DFT results

HSE06 (partly with r2SCAN force constants) + T-matrix and Boltzmann transport predicts that interstitial P in 3C-SiC [F-43m] (charge +1, no free-carrier scattering) (remark: the same calculation in r2SCAN missed its lab check on dopants that give free carriers; the defect's scattering is probably a little low; may not be converged in the phonon mesh; from a small supercell, whose images affect the defect strongly) has a defect concentration n_d that lowers κ_L by 10% at 300 K of 2e+18 cm^-3 and a defect concentration n_d that lowers κ_L by 50% at 300 K of 3.7e+19 cm^-3.